tetragonal Zr$_2$PdGa in #123 was studied in SevenNet-l3i5 (machine-learned potential) (remark: doubtful: it relaxed to a cell whose proportions differ from the given one's by over 8%), where its lowest zone-centre optic mode frequency (negative when imaginary) equals 66.58 cm⁻¹. Within PET-OMAD-S (machine-learned potential), HfTaNi4Si4 in Cmmm (at 5 GPa) is found to have a lowest zone-centre optic mode frequency (negative when imaginary) of 93.78 cm⁻¹.